First-principles data

*CCF$_2$ → *CCF + *F over Ir(100) | harmonic transition-state theory on RPBE//rev-vdW-DF2 | 200 °C forward rate constant, log10(k/s⁻¹) 4.5 | 300 °C forward rate constant, log10(k/s⁻¹) 6.0 | 400 °C forward rate constant, log10(k/s⁻¹) 7.0 | log10 of the reverse reaction rate per site in s⁻¹ at unit coverages and 300 °C 4.2
*CH$_2$CHCHC → *CHCHCHC + *H over Rh(100) | harmonic transition-state theory on RPBE//rev-vdW-DF2 | 200 °C forward rate constant, log10(k/s⁻¹) 9.8 | 300 °C forward rate constant, log10(k/s⁻¹) 10.4 | 400 °C forward rate constant, log10(k/s⁻¹) 10.8 | log10 of the reverse reaction rate per site in s⁻¹ at unit coverages and 300 °C 8.3